First-principles data

With HSE06-D3(BJ)//r2SCAN+rVV10, we obtain for bis(cyclopentadienyl)ruthenium adsorbed on a-Si3N4 slab terminated by NH2 (4.3 nm⁻²) and NH (4.3 nm⁻²) (1.16 nm² supercell) (remark: not checked against measurements; one patch of a glass that a learned potential made; the slab has a lower form) an E_ads of the molecule (negative = bound) of -0.89 eV.